Simulation summary

Calculations on ZrSiO4 [I41/amd] with r²SCAN (remark: with a line 79% as strong at 347 cm⁻¹) yield a position of the strongest Raman peak above 50 cm⁻¹ of 1011 cm-1.
Calculations on CaUO4 [R-3m] with r²SCAN (remark: with a line 75% as strong at 690 cm⁻¹) yield a position of the strongest Raman peak above 50 cm⁻¹ of 522 cm-1.
With r²SCAN, we obtain for BaY2O4 (barium yttrium oxide) [#62] (remark: with a line 92% as strong at 288 cm⁻¹) a position of the strongest Raman peak above 50 cm⁻¹ of 398 cm-1.
Calculations on InAsS [#62] with LDA (remark: with a line 87% as strong at 201 cm⁻¹) yield a position of the strongest Raman peak above 50 cm⁻¹ of 58 cm-1.
With r2SCAN+D3, we obtain for Li3BS3 [Pnma] a position of the strongest Raman peak above 50 cm⁻¹ of 451 cm-1, a differential Raman cross-section per unit volume of the most intense peak above 50 cm⁻¹ of 114.0 10⁻⁹ per cm and steradian, a total Raman efficiency S_tot for shifts above 50 cm⁻¹ without LO lines of 516.5 10⁻⁹ per cm and steradian, an integrated intensity of the strongest Raman mode normalized to the total spectral area of 22 % and a frequency of the highest optical mode at q = 0 neglecting LO–TO splitting of 865 cm-1.